Simulation summary

r²SCAN gives Ga₄RuNi₂La [R3̄m] a shear modulus of elasticity of 59.6 GPa, a Young's modulus of 152 GPa, a lateral contraction ratio ν of 0.28, a theoretical density of 7.97 g/cm³, an inverse volume compressibility of 111 GPa and a universal elastic anisotropy (A_U) of 1.1. r2SCAN+rVV10 predicts that C5H5ON3 [P-1] has an elastic stiffness C24 of -1.6 GPa, an elastic stiffness C25 of -1.3 GPa, an elastic stiffness C26 of -6.1 GPa, an elastic stiffness C34 of -0.1 GPa, an elastic stiffness C35 of -9.8 GPa and an elastic stiffness C36 of 3.4 GPa. r²SCAN gives V₃Sc₂Si₄ [P2₁/c] an E_form of -0.78 eV/atom. r²SCAN gives Cu₃ZrSc [C2/m] an imaginary dielectric function ε_2 (interband only) at 0.5 eV of 68, an imaginary dielectric function ε_2 (interband only) at 0.75 eV of 51, an imaginary dielectric function ε_2 (interband only) at 1 eV of 43, an imaginary dielectric function ε_2 (interband only) at 1.25 eV of 35, an imaginary dielectric function ε_2 (interband only) at 1.5 eV of 29 and an imaginary dielectric function ε_2 (interband only) at 2 eV of 17. r²SCAN predicts that Sn₂Au₉Sr₃ [Immm] has a ρλ along the worst axis of 25.3 ×10⁻¹⁶ Ω m². r2SCAN+rVV10 gives Ba3AlS4Br [Pnma] a m*_h,b of 0.97 m₀, a hole effective mass along c of 1.5 m₀ and an effective hole mass parallel to a of 6.3 m₀. r2SCAN+rVV10 shifted to the HSE06 gap predicts that C₁₂H₁₂FNO₃ [P1̄] has a refractive index extrapolated to infinite wavelength of 1.81, a high-frequency dielectric constant of 3.28, a refractive index n (λ = 589 nm) of 1.91, a long-wavelength Δn of 0.580, a double refraction for 589 nm light of 0.749 and a lowest photon energy with direct absorption coefficient α_dir ≥ 1 μm⁻¹ of 3.21 eV. r2SCAN+rVV10 predicts that NdCeTl₂S₄ [P2/m] has a Nd–S nearest-neighbor distance of 2.85 Å, a Ce–S nearest-neighbor distance of 2.86 Å and a Tl–S nearest-neighbor distance of 3.23 Å. r²SCAN predicts that Zn₄Sc₃Y [P4/mmm] has a net magnetic moment μ of 0.00 μB per atom. r2SCAN+U gives Ti₈MgO₁₆ [P1] a B/G ratio of 2.66, a longitudinal elastic wave velocity (v_l) of 7.89 km/s, a sound velocity v_T (shear mode) of 3.95 km/s, a mean sound speed of 4.43 km/s, a Debye temperature T_D of 593 K and a minimum lattice thermal conductivity of 1.8 W/(m K). r²SCAN gives Na3Y2AcS6 [C2/m] an electron effective mass along b of 0.53 m₀, an electron mass in a direction 13° away from the perpendicular to the b–c plane of 0.59 m₀ and an electron effective mass along a direction 13° from [001] of 0.78 m₀. r²SCAN predicts that Y5CoAg2 [Pbam] has an Y–Co nearest-neighbor distance of 2.60 Å and an Y–Ag nearest-neighbor distance of 2.93 Å.